DFT results

1. amorphous HfO2 with 6.7 OH per nm², reaction O-H* + HfCpCl3 → O-Hf(C5H5)Cl2* + HCl (HfCpCl3 = trichloro(cyclopentadienyl)hafnium) at a full inhibitor layer of acetylacetone (enol) (bound by Hacac + OH* → C5H7O2* + H2O; 3.3 per nm²), less one molecule per cell,, 1.19 nm² cell: HSE06-D3(BJ)//r2SCAN+rVV10 (remark: not checked against measurements; one patch of a glass that a learned potential made; the inhibitors move aside, over an unknown barrier) ΔE, separated reactants → separated products 0.14 eV
2. amorphous SiO2 with 4.1 OH per nm², reaction Mo(MeCp)(CO)2(NO) → Mo(MeCp)(CO)(NO)* + CO (Mo(MeCp)(CO)2(NO) = dicarbonyl(methylcyclopentadienyl)(nitrosyl)molybdenum) at a full inhibitor layer of (dimethylamino)trimethylsilane (bound by SiMe3(NMe2) + H* → SiC3H9* + C2H7N; 2.8 per nm²), less one molecule per cell,, 1.45 nm² cell: optB88-vdW//r2SCAN+rVV10 (remark: not checked against measurements; one patch of a glass that a learned potential made; the slab has a lower form) energy change of reaction from isolated reactants to adsorbed products 0.65 eV, ΔE, separated reactants → separated products 0.88 eV
3. bare c-TaN(100) (distorted), reaction Hf(NO3)4 → HfN2O7* + NO2* + NO3* (in which further bonds part too), 1.54 nm² cell: RPBE//r2SCAN+rVV10 (remark: not checked against measurements; a structure isn't fully relaxed; its electronic state is in doubt; other bonds change too; the ideal slab's distortion is peculiar to this cell) energy change of reaction from isolated reactants to adsorbed products -10.39 eV
4. bare W(110), reaction SiH2I2 → SiH2I* + I* at a full inhibitor layer of butanethiol (bound by BuSH → C4H9S* + ½ H2; 6.1 per nm²), 1.48 nm² cell: rev-vdW-DF2//r2SCAN+rVV10 (remark: not checked against measurements; other bonds change too; the inhibitors move aside, over an unknown barrier) energy change of reaction from isolated reactants to adsorbed products -0.02 eV
5. clean (100) surface of TiN, reaction Ru(tmm)(CO)3 → Ru(tmm)(CO)2* + CO* (Ru(tmm)(CO)3 = tricarbonyl(trimethylenemethane)ruthenium) at a full inhibitor layer of iodoethane (bound by EtI → C2H5* + I*; 1.7 per nm²), less one molecule per cell,, 1.78 nm² cell: r2SCAN+rVV10 (remark: not checked against measurements) energy change of reaction from isolated reactants to adsorbed products -1.64 eV
6. amorphous MoO3 with 4.1 OH per nm² (a model of molybdenum's native oxide), carrying the product of Mo(cht)(CO)3 → Mo(cht)(CO)2* + CO, reaction Mo(cht)(CO)2* + H2 → MoH(cht)(CO)2* + H* (with that H on an atom that held the fragment), 1.46 nm² cell: optB88-vdW//r2SCAN+rVV10 (remark: not checked against measurements; one patch of a glass that a learned potential made; the precursor's own reaction is doubtful; the reference surface relaxed to a lower form; the surface rearranged as it relaxed) energy change of reaction from isolated reactants to adsorbed products 0.10 eV
7. clean Cu(111) surface, reaction [C2H3O2]* + Ru(chd)(CO)3 → [C2H3O2]Ru(chd)(CO)2* + CO (Ru(chd)(CO)3 = tricarbonyl(1,3-cyclohexadiene)ruthenium) at a full inhibitor layer of acetic acid (bound by AcOH → C2H3O2* + ½ H2; 6.7 per nm²), 1.48 nm² cell: rev-vdW-DF2//r2SCAN+rVV10 (remark: not checked against measurements) energy change of reaction from isolated reactants to adsorbed products 1.19 eV, ΔE, separated reactants → separated products 1.19 eV
8. OH-terminated hexagonal La2O3(0001) at a coverage of 10.0 OH nm⁻², reaction O-H* + HfCl4 → O-HfCl3* + HCl at a full inhibitor layer of aniline (bound by aniline + OH* → C6H6N* + H2O; 3.3 per nm²), less one molecule per cell,, 1.20 nm² cell: optB88-vdW//r2SCAN+rVV10 (remark: not checked against measurements; the slab has a lower form; the surface has many forms, and lower ones may exist) ΔE, separated reactants → separated products -1.48 eV
9. (2×1)-reconstructed Si0.5Ge0.5(100) with each dimer atom capped by one H, reaction Ge-H* + MoO2Cl2 → Ge-Cl* + MoHO2Cl, 1.22 nm² cell: r2SCAN+rVV10 (remark: not checked against measurements; one random arrangement of the alloy) energy change of reaction from isolated reactants to adsorbed products 0.23 eV, ΔE, separated reactants → separated products 0.70 eV, desorption energy of the gaseous by-product 0.47 eV
10. H/Ge(100)-(2×1) at one H per dimer atom, reaction Ge-H* + B2H6 → Ge-B2H5* + H2, 1.28 nm² cell: optB88-vdW//r2SCAN+rVV10 (remark: not checked against measurements; other bonds change too) energy change of reaction from isolated reactants to adsorbed products -0.22 eV, ΔE, separated reactants → separated products -0.15 eV, desorption energy of the gaseous by-product 0.07 eV
11. Cu2O(100) with 5.6 bridging OH/nm² (model of native copper oxide), reaction Ru(cymene)(chd) → C16H21Ru* + H* (by C-H scission, and then H2O leaves to the gas, taking the surface's OH with it; Ru(cymene)(chd) = (1,3-cyclohexadiene)(p-cymene)ruthenium), 1.43 nm² cell: r2SCAN+rVV10 (remark: not checked against measurements) ΔE, separated reactants → separated products -0.72 eV
12. clean Ru(0001) surface, reaction CoCp2 → C10H9Co* + H* (by C-H scission; CoCp2 = bis(cyclopentadienyl)cobalt) at a full inhibitor layer of (dimethylamino)trimethylsilane (bound by SiMe3(NMe2) → SiC5H14N* + ½ H2; 1.9 per nm²), less one molecule per cell,, 1.57 nm² cell: r2SCAN+rVV10 (remark: not checked against measurements) energy change of reaction from isolated reactants to adsorbed products -2.09 eV
13. clean Co(0001) surface, reaction CoCp(CO)2 → Co(CO)2* + C5H5* (CoCp(CO)2 = dicarbonyl(cyclopentadienyl)cobalt) at a full inhibitor layer of aniline (bound by aniline → C6H6N* + ½ H2; 2.0 per nm²), less one molecule per cell,, 1.47 nm² cell: r2SCAN+rVV10 (remark: not checked against measurements; other bonds change too) energy change of reaction from isolated reactants to adsorbed products -1.64 eV
14. bare C54-phase TiSi2(001), reaction Ru(PhEt)(Et-chd) → C16H21Ru* + H* (by C-H scission, with further changes of bonds; Ru(PhEt)(Et-chd) = (1-ethyl-1,4-cyclohexadiene)(ethylbenzene)ruthenium), 1.57 nm² cell: rev-vdW-DF2//r2SCAN+rVV10 (remark: not checked against measurements; other bonds change too; the slab has a lower form) energy change of reaction from isolated reactants to adsorbed products -2.80 eV
15. Si(100)-(2×1), with one Cl on each dimer atom, reaction Mo(PhEt)2 → Mo(PhEt)* + PhEt (Mo(PhEt)2 = bis(ethylbenzene)molybdenum), 1.18 nm² cell: rev-vdW-DF2//r2SCAN+rVV10 (remark: not checked against measurements; a structure isn't fully relaxed) ΔE, separated reactants → separated products 1.21 eV
16. disordered RuO2/Ru(0001) with 3.8 OH nm⁻², a stand-in for ruthenium's native oxide, reaction [C4H10O3P]H* + Ru(EtCp)2 → [C4H10O3P]Ru(EtCp)* + EtCpH (Ru(EtCp)2 = bis(ethylcyclopentadienyl)ruthenium) at a full inhibitor layer of butylphosphonic acid (bound by BuPO3H2 + OH* → PC4H10O3* + H2O; 3.8 per nm²), 1.57 nm² cell: optB88-vdW//r2SCAN+rVV10 (remark: not checked against measurements; its electronic state is in doubt; one patch of a glass that a learned potential made) ΔE, separated reactants → separated products 1.02 eV